Simulation summary

Calculations on the YH2/Si(001) contact with r2SCAN meta-GGA yield an interfacial energy per unit area (γ_int) of 0.09 J/m^2. Calculations on the TaGe2/ZnTe(110) contact with r2SCAN meta-GGA yield an interfacial energy per unit area (γ_int) of 1.30 J/m^2. With r2SCAN meta-GGA, we obtain for the YRh2/AlGaN2(0001) contact an interfacial energy per unit area (γ_int) of 0.92 J/m^2. Calculations on the ZrSi/InGaAs2(001) contact with r2SCAN meta-GGA yield an interfacial energy per unit area (γ_int) of 0.46 J/m^2. With r2SCAN meta-GGA, we obtain for the WB2/InAs(110) contact an interfacial energy per unit area (γ_int) of 1.97 J/m^2. With r2SCAN meta-GGA, we obtain for the ZrNi/InGaP2(001) contact an interfacial energy per unit area (γ_int) of -0.89 J/m^2. Calculations on the ScPt/Cd2SeTe(001) contact with r2SCAN meta-GGA yield an interfacial energy per unit area (γ_int) of 0.13 J/m^2. With r2SCAN meta-GGA, we obtain for the Mo3Os/Si(110) contact an interfacial energy per unit area (γ_int) of 0.67 J/m^2.